First-principles data

NiFeGaO4 (space group P4122) by r²SCAN+U => average Bader charge of Ni 1.32 e, average Bader charge of Fe 1.94 e, average Bader charge of Ga 1.93 e, average Bader charge of O -1.30 e